Calculated properties

We ran r²SCAN on a Ba<sub>K</sub> center in monoclinic GaHK [No. 12] (1 out of 24) and found that its unit-cell parameter a is 8.120 Å, its b is 4.702 Å, its lattice parameter c is 7.344 Å, its average distance from the dopant site to its 4 nearest neighbors is 2.747 Å and its ΔV/V (per-atom volumes) is 0.512 %.
When a Ga<sub>Si</sub> center (site 1 of 4) in monoclinic HfSi<sub>4</sub>TiW<sub>2</sub> [No. 6] (1 out of 16) is calculated with HSE06, the energy of substitution is 0.95 eV.
When Cs2NaUCl6 [Fm-3m] is calculated with PBEsol, the unit-cell parameter a is 10.85 Å, the density ρ is 3.849 g cm⁻³, the average nearest-neighbor distance is 2.931 Å and the Cs–neighbour distance averaged over the 12 closest atoms is 3.835 Å. In the lab, it shows a = 10.935 Å.
When monoclinic Ca<sub>2</sub>CrNbO<sub>6</sub> [No. 14] is calculated with HSE06 (remark: not the ground state), the ΔE<sub>f</sub> is -2.91 eV/atom.
When a (110)-oriented slab of AgIn<sub>5</sub>Mg<sub>4</sub> (about 9 Å thick, with gallium in place of the outermost indium) is calculated with HISS, the density of states N(E) averaged over approximately E<sub>F</sub> ± 0.2 eV is 0.454 states/eV per atom.
When the (010) surface of TaPd2 [Immm] (5.8 Å film) is calculated with r2SCAN+SOC, the density of states N(E) averaged over approximately E<sub>F</sub> ± 0.2 eV is 0.944 states/eV per atom.
We ran r²SCAN on Ga substituting for Zn in SrPtZn [P63/mmc] (1 in 8) and found that its unit-cell parameter a is 4.351 Å, its lattice parameter c is 8.680 Å, its average distance from the dopant site to its 3 nearest neighbors is 2.472 Å and its ΔV/V (per-atom volumes) is 0.461 %.
When the (001) cubic F<sub>3</sub>Sn surface [No. 225] (4.3 Å thick) is calculated with SevenNet-0 (machine-learned potential), the surface energy per unit area is 0.25 J/m^2.
When a Cd<sub>Mg</sub> center in trigonal Al<sub>4</sub>MgSr [No. 164] (1 out of 9) is calculated with LDA (remark: doubtful: it includes the strain energy of another functional's geometry), the energy of substitution is 0.39 eV.
When the (100) tetragonal SSbU surface [No. 129] (4.0 Å thick) is calculated with r²SCAN (remark: doubtful: it includes the strain energy of another functional's geometry), the surface energy per unit area is 0.55 J/m^2.
When In substituting for Al (next to 6 Al, 2 Cu, 4 Ni and 2 Pt) in PtNi2Cu3Al6 [I4mm] (4.17% In) is calculated with HSE06, the density of states N(E) averaged over approximately E<sub>F</sub> ± 0.4 eV is 0.214 states/eV per atom.
When tetragonal Rb<sub>2</sub>TeO<sub>4</sub> (rubidium tellurate) [No. 139] is calculated with HSE06, the calculated maximum bandgap in the neighbourhood of the Fermi energy is 2.910 eV and the calculated energy separation between the highest filled and lowest empty states is 2.910 eV.
When a sheet of Sn2SSe [Pmc21] (2 layers) is calculated with rev-vdW-DF2 (remark: doubtful), the electron affinity is 3.72 eV.
When orthorhombic PuBr<sub>3</sub> (plutonium tribromide) [No. 63] is calculated with rVV10, the ΔE<sub>f</sub> is -1.97 eV/atom. When it is measured, the formation enthalpy is -187.8 kcal/mol (298 K).
We ran r2SCAN+D3(BJ) on a neutral V<sub>S</sub> center (site 4 of 4) in monoclinic CsIn<sub>5</sub>S<sub>8</sub> [No. 12] (supercell size: 28 atoms, reference: pure elements) and found that its formation enthalpy is 2.61 eV.
When the (101) tetragonal EuFe<sub>2</sub>P<sub>2</sub> surface [No. 139] (10.6 Å thick) is calculated with r²SCAN, the total magnetic moment per atom is 1.83 Bohr magnetons per atom.
We ran HSE06 on a Se<sub>P</sub> center in tetragonal MgP<sub>2</sub>Pd<sub>5</sub>Sr [No. 123] (1 out of 8) (remark: doubtful: it includes the strain energy of another functional's geometry) and found that its energy of substitution is 0.35 eV.
When the (100) surface of Cs2Tl3Cl5 [C2/m] (13.3 Å film) is calculated with PBEsol, the electron affinity is 2.12 eV.
When tetragonal CdHgMg<sub>2</sub>Se<sub>4</sub> [No. 121] is calculated with BEEF-vdW, the bulk modulus B is 42 GPa.
We ran rVV10 on the (100) tetragonal Mg<sub>5</sub>Se<sub>4</sub>Te surface [No. 119] (6.4 Å thick) and found that its electron affinity is 3.62 eV.
We ran r²SCAN on tetragonal BaOSb<sub>2</sub>Sr<sub>3</sub> [No. 107] and found that its calculated E<sub>gap</sub> is 1.15 eV.
We ran PBEsol on a (10-10)-oriented slab of AsHfRh (film thickness ~11 Å, plane indexed on the ordered lattice, Zr replacing the outermost Hf atoms) and found that its density of states N(E) averaged over approximately E<sub>F</sub> ± 0.2 eV is 0.595 states/eV per atom.
We ran PET-OMAD-S (machine-learned potential) on a neutral As<sub>P</sub> center (site 2 of 2) in monoclinic As<sub>2</sub>La<sub>6</sub>P<sub>3</sub>S [No. 12] (supercell size: 36 atoms, reference: pure elements) and found that its formation enthalpy is 0.11 eV.
When Ga substituting for Al (3-fold site) in LaRhAl5 [P4/mmm] (1 in 20) is calculated with HSE06, the density of states N(E) averaged over approximately E<sub>F</sub> ± 0.4 eV is 0.229 states/eV per atom.